Calculated properties

Within CCSD(T)//ωB97X-D3(BJ), the gas-phase dissociation CrO2F2 → CrO2F + F (remark: not checked against measurements; some of this molecule's thresholds have a large triples correction; spin-contaminated) is found to have a BDE at 0 K of 4.75 eV.

Within ωB97M(2) with measured sublimation enthalpies and rev-vdW-DF2's formation energy of the solid, the reaction 7 AlH3(N(CH3)3)(g) + TiBr4(g) → Al3Ti(s) + 4 AlH2Br(g) + 7 N(CH3)3(g) + 13/2 H2(g) (remark: the same calculation in ωB97M-V missed its lab check) is found to have a ΔH_298K for the reaction of 2.77 eV.

An Ir dopant on a Si site in β-silicon nitride (total magnetic moment 1 μB for q = 0 and 2 μB for q = -1) was studied in DFT-r2SCAN (remark: the spin is unsure; this method missed its lab check), where its ε(0/-) − Ev equals 2.26 eV and its Ec − ε(0/-) equals 2.73 eV.

Within LAK ΔSCF on r2SCAN geometries, a Ga atom (neighbours O at 1.80, 1.84, 1.85 and 1.87 Å; nearest metal Zn at 2.87 Å) in amorphous In-Ga-Zn-O (In:Ga:Zn = 3:1:2) (quenched structure 3, no defects) (remark: not checked against measurements; a learned potential made the glass) is found to have an EB(Ga 2p) − ⟨EB(Ga 2p, defect-free film)⟩ of -0.26 eV.

Within r2SCAN with semicore states, an In atom (bonded to 6 O at 2.13 to 2.34 Å) in InGaZnO4 quenched into the amorphous state at 270 K ps⁻¹ (quenched structure 1, no defects) (remark: such values missed their lab check, which had only other elements; a learned potential made the glass; the sign means little, as η is near 1) is found to have a ¹¹⁵In NQCC (C_Q) of -82 MHz.

Within r2SCAN on HSE06 geometries, the complex formed by an interstitial H atom and an interstitial H atom in zircon-type hafnium silicate (charge -1, spin 1/2, about C2 symmetry, nucleus: Hf with 8 O at 2.11 to 2.31 Å, 3.1 Å from the atom with the most spin, mean of 2 alike) (remark: this charge is never the stable one) is found to have a net unpaired spin inside the atomic Voronoi polyhedron of 0.002 electrons.

wurtzite AlN co-doped with B (8.33% of cation sites) and Lu (8.33% of cation sites) (single-domain, fully relaxed Al40B4Lu4N48 supercell, one special quasi-random structure) was studied in r2SCAN+rVV10 (remark: not checked against measurements), where its stiffness tensor element c11 equals 359 GPa, its stiffness tensor element c12 equals 137 GPa, its stiffness tensor element c13 equals 122 GPa, its stiffness tensor element c33 equals 341 GPa and its stiffness tensor element c44 equals 108 GPa.

Within a collision-limit estimate on ωB97M-V//PBE0-D3(BJ), the gas-phase reaction Mo(tBu)F5 → MoF5 + tBu (remark: not checked against measurements; unsure, as CCSD(T) disagrees) is found to have a log10(k∞,max/s⁻¹) at 200 °C of 11.1 and a log10(k∞,max/s⁻¹) at 300 °C of 12.7.

an isolated pair of neutral Ir and Tl atoms (lowest electronic state found, relative to the separate atoms) was studied in scalar-relativistic LDA (remark: not checked against measurements), where its interatomic potential energy U(r) at r = 1 Å equals 356.2 eV and its interatomic potential energy U(r) at r = 1.1 Å equals 226.3 eV.

Within r2SCAN-D4//ωB97X-D3(BJ), the gas-phase electron-impact dissociative ionization e + TeO3 → TeO2⁺ + O + 2e (remark: not checked against measurements) is found to have an Eth (thermochemical, 0 K) of 12.65 eV.

cyclo[CH2CHCHCHCHCH] adsorbed on the Si-terminated (112) surface of tetragonal MoSi2 was studied in rev-vdW-DF2, where its shortest adsorbate-to-substrate C–Si bond distance equals 1.96 Å and its longest C-C bond length in the adsorbate equals 1.54 Å.

A Zr dopant on an Al site in 2H-aluminum nitride (ground-state configuration in each charge state) was studied in DFT-HSE06 (remark: not checked against measurements), where its lowest eigenvalue of the elastic dipole tensor in charge state +1, with the Fermi level at the VBM (positive for lattice expansion) equals 9.8 eV, its elastic dipole tensor, middle principal component, q = +1, EF at VBM, positive if the defect expands the lattice equals 9.8 eV and its largest elastic dipole eigenvalue at charge +1, Fermi energy at the valence-band maximum (positive if the lattice expands) equals 13.2 eV.

Within HSE06-D3(BJ)//r2SCAN+rVV10, tricarbonyl(trimethylenemethane)ruthenium adsorbed on a full inhibitor layer of 3-hexyne (bound by hexyne + H* → C6H11*; 3.0 per nm²) on hydroxylated m-ZrO2(-111) surface (4.5 bridging OH/nm²) (simulation cell cross-section 1.33 nm²) (remark: not checked against measurements) is found to have an adsorption energy of the intact molecule, negative when bound of -0.43 eV.

Within r2SCAN+rVV10, a 2-atom Ir cluster on monolayer 1T-PtSe2 (lowest heaped or upright form) is found to have a smallest Ir-Ir separation within the cluster of 2.29 Å, a shortest adsorbate–Se(surface) distance of 2.36 Å, a Bader charge transfer from the cluster to the support (positive when the cluster loses electrons) of 0.04 e, a cluster-projected net spin moment, Hirshfeld scheme of 2.4 μB and an adhesion energy of the cluster to the support, without cluster relaxation energy (positive = attractive) of 3.13 eV.

The reaction O-H* + SiH2Me2 → O-SiHMe2* + H2 (first ligand exchange) on amorphous SiO2 with 4.1 OH per nm² (1.45 nm² cell) was studied in transition-state theory on r2SCAN+rVV10 (remark: this method missed its lab check on barriers; one patch of a glass that a learned potential made), where its log10 surface reaction rate constant (s⁻¹, from the adsorbed state, 300 °C) equals -0.2 and its log10 surface reaction rate constant (s⁻¹, from the adsorbed state, 400 °C) equals 1.6.

gaseous Rh(NO)⁺ (doublet, cation of: nitrosylrhodium) was studied in ωB97X-D3(BJ), where its distance between Rh and N equals 1.742 Å.

Within DFT-r2SCAN, a Ga atom (bonded to 4 O; 3.72 Å from the defect) at an O vacancy holding one H (charge -1; as H on metal; the missing O was bonded to 2 In and 1 Ga; nearest metals Ga at 1.8 Å, In at 1.8 Å, In at 2.0 Å, Ga at 3.2 Å and Ga at 3.2 Å) in amorphous In-Ga-Zn-O (In:Ga:Zn = 1:3:2) (remark: such values missed their lab check; a learned potential made the glass; it may ionize in a larger cell; metals trap two of the electrons, and in HSE06 such forms are almost never as stable as charge +1) is found to have a ⁷¹Ga NMR quadrupolar coupling parameter C_Q of -14.1 MHz and an asymmetry parameter η of the electric field gradient tensor of 0.67.

Within a collision-limit estimate on r2SCAN-D4//PBE0-D3(BJ), the gas-phase reaction W(C2H4)(CO)5 → W(CO)5 + C2H4 (remark: not checked against measurements) is found to have a log10(k∞,max/s⁻¹) at 200 °C of 3.0, a log10(k∞,max/s⁻¹) at 300 °C of 5.6 and a log10(k∞,max/s⁻¹) at 400 °C of 7.4.

Within rev-vdW-DF2 on r2SCAN+rVV10 geometries, one CH4 molecule in a-SiCN:H with 39 at.% H (modeled as Si36N22C28H54) (diffusion bottleneck in a single cell, its center 1.97 Å from the closest atom of the guest-free glass, closest contact d(H···H) = 1.91 Å) (remark: not checked against measurements; the glass is a bond-switching model; one of the path's saddles is unconfirmed, so the barrier may be too low) is found to have an energy barrier for permeation from the gas phase to the highest saddle point on the most favourable path through the glass of 0.76 eV and an ETS − E_min for diffusion (TS: highest point of the easiest path through the glass, min: lowest-energy site) of 0.91 eV.

Within DFT-r2SCAN, an In atom (with a share of the trapped electrons; neighbours O at 2.20, 2.21 and 2.23 Å; H at 2.44 Å; nearest metal In at 2.96 Å; 1.91 Å from the defect) at an O vacancy holding one H (charge -1; as H on metal; the missing O was bonded to 4 In; nearest metals In at 1.9 Å, In at 2.2 Å, In at 2.3 Å, In at 2.7 Å and Zn at 2.9 Å) in amorphous oxide of In and Zn in the atomic ratio 1:2 (remark: such values missed their lab check, which had only other elements; a learned potential made the glass; it may ionize in a larger cell; metals trap two of the electrons, and in HSE06 such forms are almost never as stable as charge +1) is found to have a ¹¹⁵In NQCC (C_Q) of 276 MHz and an asymmetry parameter η of the electric field gradient tensor of 0.81.

Within HSE06-D3//r2SCAN+rVV10, C2H6 adsorbed on the clean anatase TiO2(101) surface (intact molecule, surface coverage 0.86 nm^-2) is found to have an adsorption energy (negative if bound) of -0.38 eV.

AlN in the flat-layer P6_3/mmc-type hexagonal structure (planarity imposed), 8.33% of cation sites occupied by Sc (lattice-matched in plane to wurtzite (0001), biaxially strained by +2%, one SQS supercell (Al44Sc4N48)) was studied in HSE06 on r2SCAN+rVV10 geometries (remark: not checked against measurements), where its highest occupied level with respect to that of the wurtzite film, using the anions for alignment equals 1.22 eV and its E_CBM − E_CBM(wurtzite film), aligned at the anions equals 0.07 eV.

Within DFT-r2SCAN, an O atom (bonded to 1 In, 1 Ga and 2 Zn; 3.75 Å from the defect) at interstitial H (charge +1; as a hydroxyl; nearest metals Zn at 2.4 Å, Zn at 2.5 Å, Zn at 2.7 Å, Ga at 3.1 Å and Ga at 3.1 Å) in amorphous In-Ga-Zn-O (In:Ga:Zn = 1:2:1) (remark: not checked against measurements; a learned potential made the glass; without the cell's charged background, about 0.2 eV higher per unit of positive charge; with the core hole its sign may differ) is found to have an initial-state O 1s core-level shift (CLS) from the mean O binding energy in the defect-free film of 0.24 eV and an O 1s BE shift (initial state only, same atom, defective minus pristine) of 0.15 eV.

2H-WSe2 (space group P63/mmc) doped with 2.0×10²¹ cm⁻³ phosphorus occupying 6.25% of the selenium sites (layered bulk, neutral dopants in a periodic supercell, undoped r2SCAN+rVV10 lattice parameters, without SOC) was studied in HSE06 on r2SCAN+rVV10 geometries (remark: not checked against measurements; the sampled k-points may miss some valleys), where its hole Fermi energy (Ev − EF) with the acceptors replaced by host atoms and their holes compensated by jellium equals 0.478 eV.

a single Co adatom on a pseudomorphic Ni monolayer on Co(0001) was studied in transition-state theory on RPBE (remark: not checked against measurements; the added element's arrangement is assumed), where its hopping rate per path in the easiest direction at 25 °C equals 5.1e+10 s⁻¹ and its hopping rate per path in the easiest direction at 100 °C equals 1.1e+11 s⁻¹.

The (4 4 -1) surface of RuAl in Pm-3m (unreconstructed, vicinal to (110), lowest-energy edge termination in PBEsol at midway chemical potentials, whose least coordinated atom is Al with 7 neighbours, with 0.5 more Al atoms per period than the crystal and its terraces would have) was studied in LDA on rescaled PBEsol geometries (remark: not checked against measurements), where its electron work function equals 4.9 eV.

Within LAK on r2SCAN geometries, a Ga atom (bonded to 5 O at 1.84 to 2.05 Å) in amorphous oxide of In and Ga in the atomic ratio 1:5 (quenched structure 2, no defects) (remark: such values missed their lab check; a learned potential made the glass) is found to have a ⁷¹Ga NMR quadrupolar coupling parameter C_Q of 18.3 MHz.

Within optB88-vdW//rev-vdW-DF2, adsorbed Ta(CH3)2Cl2 on Si-terminated TaSi2(10-12) (remark: the same calculation in rev-vdW-DF2 missed its lab check; the surface itself rearranges; some starts fell apart, so it may be short-lived) is found to have an E_form using solid Ta and CH4, HCl and H2 gases as references of -1.37 eV.

An O atom (neighbours In at 2.06 Å (which has 6 O), In at 2.11 Å (6 O), In at 2.17 Å (5 O)) in non-crystalline In2O3 (quenched structure 3, no defects) was studied in DFT-r2SCAN (remark: not checked against measurements; a learned potential made the glass), where its initial-state O 1s core-level shift (CLS) from the mean O binding energy in the defect-free film equals -0.40 eV.

One CH4 molecule in amorphous silicon oxycarbide with 9% C and no H (modelled as Si42C10O64) (at one cell's bottleneck, in a ring of 12 Si, 1 C and 11 O atoms, centred 2.7 Å from the nearest atom of the undisturbed glass, closest contact H to O 2.16 Å) was studied in rev-vdW-DF2 on r2SCAN+rVV10 geometries (remark: not checked against measurements; the glass is a bond-switching model), where its energy barrier for permeation from the gas phase to the highest saddle point on the most favourable path through the glass equals 0.09 eV and its ETS − E_min for diffusion (TS: highest point of the easiest path through the glass, min: lowest-energy site) equals 0.44 eV.

the tetragonal P42/nmc phase of ZrO2 with Y (12.5% of cation sites) and Si (6.25% of cation sites), charge-balanced by vacancies on 3.12% of the O sublattice (stress-free, Zr26Y4Si2O62 SQS supercell, one configuration) was studied in DFT-r2SCAN (remark: the same calculation in r2SCAN+rVV10 missed its lab check; the tetragonal cell has distorted in this method), where its ΔE vs. Pca2_1 equals -74.0 meV per formula unit.

Within RPBE + transition-state theory with a kT/h prefactor, a C dangling bond with three Si back bonds near the interface of SiO2 on 4H-SiC{0001} polar faces (0.8 Å into the 4H-SiC from interface 2, the C face, (000-1), of 4H-SiC against SiO2, total charge 0, reaction: C-H → bare C + H in a nearby bond) (remark: one path at one site in one model; the same calculation in HSE06 missed its lab check) is found to have a log₁₀ of the forward reaction rate (s⁻¹) including zero-point energy at 125 °C of -28.1 and a log₁₀ of the forward reaction rate (s⁻¹) including zero-point energy at 400 °C of -11.1.